4H-SiC, As-for-C substitution (AsC), 4H polytype, +1 charge state at the carbon h site by DFT-PBEsol => interatomic separation r(As-Si) for the 3 Si atoms closest to As 2.19 angstrom, spring constant along the As–Si axis for each of the 3 nearest Si atoms 15.7 eV/Å², d(As–Si) for the 4th nearest Si atom 2.21 angstrom, k$_{stretch}$(As–Si) for the 4th nearest Si 14.3 eV/Å²
beta-Si3N4 (P63/m), As on N's site, 6h N site, charge +2, As relaxed off the site, like an interstitial beside a vacancy by DFT-PBEsol => interatomic distance from As to its 3rd nearest Si among the neighbours of As and of its original site 2.77 angstrom, As–Si stretching force constant for the 3rd nearest Si among the neighbors of As and of its initial site 3.9 eV/Å²